Computed values

monoclinic Hf3ZrS6Se2 in Cm, point defect As(S) (site 5 of 6), substituted fraction x = 1/12 by PBE+D3(BJ) -> lattice constant a 24.24 Å, lattice constant b 3.638 Å, lattice constant c 6.258 Å, mean distance from the doped site to its 3 nearest neighbours 2.699 Å, change in volume per atom -0.495 %
orthorhombic Sn3ZnO4 in Pmm2, 2D slab, 1 layer thick by PBE+D3(BJ) -> formation energy -1.17 eV/atom
tetragonal Cd2SSe in P-4m2, neutral point defect v(Cd), 32-atom supercell by DFT (PBEsol) (remark: doubtful: the moment doesn't fit the electron count, so bands are partly filled on this k-mesh) -> net spin moment of the cell 0.858 μB, largest spin moment on one atom 0.220 μB
orthorhombic Sr3P4 in Fdd2, (010) surface plane, d_slab = 12.9 Å by HSE06 hybrid DFT -> electron affinity 2.02 eV